DFT results

CsAlCl4 [#62]
functional: HSE06
calculated widest gap in the density of states around EF: 6.828 eV
calculated electronic gap between occupied and empty levels: 6.828 eV

Mg2PbMnO6 [#146]
functional: PBEsol
calculated widest gap in the density of states around EF: 0.912 eV
calculated electronic gap between occupied and empty levels: 0.912 eV

ScGaAlN3 [#186], neutral Sc_Ga, calculated in a cell of 36 atoms
functional: HSE06
calculated widest gap in the density of states around EF: 4.344 eV
calculated electronic gap between occupied and empty levels: 4.344 eV

ordered Cs1.5Rb0.5S [#115]
functional: DD-PBE0
calculated widest gap in the density of states around EF: 3.876 eV
calculated electronic gap between occupied and empty levels: 3.876 eV